Simulation summary

Formula, Symmetry, Functional, DOS within ~0.4 eV of EF [states/eV per atom]
Ba4O10Sc3, "I4/mmm, #139", HSE06 hybrid DFT, 0.720
Ba2CuO3, "Immm, #71", vdW-DF, 0.128